Simulation summary

Q: What does vdW-DF give for AgHTa<sub>2</sub>O<sub>6</sub> (space group R3) (remark: doubtful: it includes the strain energy of another functional's geometry)?
A: The energy of formation is -2.09 eV/atom.

Q: What does PBE give for WHfSiGe (space group Pmmm)?
A: The energy of formation is -0.06 eV/atom.

Q: What does r2SCAN give for Sn<sub>2</sub>Si<sub>2</sub>CGe<sub>3</sub> (space group R3m)?
A: The energy of formation is 0.50 eV/atom.

Q: What does LDA give for ZrTiN2 (space group P4/mmm) (remark: doubtful: it includes the strain energy of another functional's geometry)?
A: The energy of formation is -2.07 eV/atom.